Simulation summary

formula; symmetry; system; method; remark; result
RuGa; P4/mmm; point defect In(Ga), 25% In doping, -1.5% biaxial strain in the (001) plane; DFT-r2SCAN; -; density of states within about 0.4 eV of the Fermi level 0.844 states/eV per atom
(010) Ba2ZnNAs surface; P21/m; d_slab = 6.2 Å; BEEF-vdW; -; ionization energy 3.25 eV
Sc2Cu4Al5Ga; Cmmm; -; mBEEF; doubtful: it includes the strain energy of another functional's geometry; energy of formation -0.41 eV/atom
(100) WVO4 surface; Pmn21; d_slab = 7.0 Å; DFT-PBEsol; doubtful; surface energy 1.59 J/m2
Bi2Sb2STe5; P-1; P substituting for Sb, 1 in 6; rVV10; -; substitution energy 0.88 eV
Cd3HgZn4S8; Pm; neutral F interstitial, 32-atom cell, from the pure elements; DFT-r2SCAN; -; defect formation energy -1.45 eV
InGa2P2Sb; Imm2; -; DFT (LDA); -; calculated band gap 0.00 eV
(100) KHI2 surface; I4/mcm; d_slab = 11.8 Å; DFT-PBEsol; -; surface energy 0.10 J/m2